First-principles data

Formula, Space group, Functional, Result
Na4HgSb2, "R-3m, rhombohedral", r2SCAN+rVV10, ΔEf -0.44 eV/atom
KIBr2Cl2, "I4cm, tetragonal", r2SCAN+rVV10, net spin moment 0.00 μ_B/atom
Ba3IrN3, P63/m, r2SCAN+rVV10, largest local moment 0.18 μ_B; spontaneous magnetization 0.00 T; magnitude of the spin polarisation of the Fermi-level density of states 0.0 %
Sc2B3H, "R-3m, rhombohedral", r2SCAN, ΔEf -0.84 eV/atom
Li2GaAlO4, "P2/m, monoclinic", r2SCAN, CBM effective mass 0.50 m_e
BaAg2SnGe, "I4mm, tetragonal", "phonons alone in r2SCAN, at 300 K", r2SCAN electron mean free path at 300 K 9.5 nm
SrPdH, P4/mmm, PBEsol, resistivity of a square wire of width 8 nm at 300 K 7.6 μΩ cm
Ca3CuCd5, "P-3m1, trigonal", PBEsol, net spin moment 0.00 μ_B/atom